Computed values

* H|Ge1Si1|H at −0.48% strain with 6×10¹² electrons per cm²: LDA (rigid bands) Stark shift of the band gap 12 meV, gate voltage Vg 1.38 V, capacitance-equivalent thickness t_CET 1.72 nm